1. Ge2Ta2O7 in Fd-3m, #227: MACE-MPA-0 (machine-learned potential) volume 13 Å³/atom
2. MoP2 (molybdenum diphosphide) in C2/m, #12: PET-OMAD-S (machine-learned potential) volume 14 Å³/atom